Simulation summary

HSEsol gives ScAu$_5$ in F-43m, cubic (with the lattice vectors of YAu$_5$) a density of electronic states g(E) within roughly 0.2 eV on either side of the Fermi level of 0.550 states/eV per atom.

r2SCAN gives ZrSiC2 in P3m1 (at 10 GPa) (remark: without LO-TO splitting) a top zone-centre optical mode of 833 cm-1.

LDA predicts that SrNiAuCd in R3m, rhombohedral (+3% isotropic strain within the (11-20) plane) (remark: doubtful) has a strain-induced change in total energy of 9.185 meV atom⁻¹.

r2SCAN+D3(BJ) gives MoBr6 in P-31m a min. optical phonon freq. at Γ (imag. as negative) of 45.61 cm-1.

r2SCAN gives C$_2$Si$_3$ in C2/m, monoclinic an atomic volume of 12 A^3/atom.

PBEsol gives Cd2HgMg2S5 in R3m a ΔE$_f$ of -0.9 eV/atom.

PBEsol gives MoNi in Pmma, orthorhombic (+6.75% shear deformation between [001] and [100]) a density of electronic states g(E) within roughly 0.2 eV on either side of the Fermi level of 0.909 states/eV per atom, a mean carrier speed at the Fermi energy of 3.188 10⁵ m/s, a strain-induced change in total energy of 18.93 meV atom⁻¹ and a shear stress component of 6.779 GPa.

N12 predicts that Cu$_2$InGaTe$_4$ in I-42m, tetragonal (+1.5% isotropic strain within the (001) plane) (remark: without LO-TO splitting) has a top zone-centre optical mode of 206 cm-1.

HSE06 predicts that wurtzite MgTe in P63mc (-3% uniaxial strain along [11-20]) has a calculated band gap of 3.2 eV. Experimentally, unstrained MgTe (β, wurtzite, P63mc) has a band gap of 3.49 eV (direct).

r2SCAN predicts that Cs$_3$FCl$_2$ in P-3m1, trigonal has a calculated E$_g$ (direct) of 5.602 eV.

rev-vdW-DF2 gives AsSeBr in P3m1 a m$_e$* of 0.41 m0.

SevenNet-0 (machine-learned potential) gives Ca2Pd4SiGeP2 in Amm2 (remark: without LO-TO splitting) a top zone-centre optical mode of 362 cm-1.

HSE06 predicts that HfZrS$_3$Te in P3m1, trigonal (remark: doubtful: it includes the strain energy of another functional's geometry) has a ΔE$_f$ of -1.6 eV/atom.

PBE0 gives In$_6$PSb$_3$As$_2$ in C2, monoclinic a mixing energy relative to In$_6$PAs$_5$ and In$_6$PSb$_5$ in the C222 structure of 9.189 meV atom⁻¹.

r2SCAN gives LuAl$_2$Si$_2$ in P-3m1, trigonal (+0.8% isotropic strain within the (0001) plane) a density of electronic states g(E) within roughly 0.2 eV on either side of the Fermi level of 0.273 states/eV per atom, a strain-induced change in total energy of 1.303 meV atom⁻¹ and an average in-plane normal stress (+ tensile, − compressive) of 1.302 GPa.

r2SCAN+rVV10 predicts that NiCuAl$_2$ in I-4m2, tetragonal has an atomic volume of 12 A^3/atom.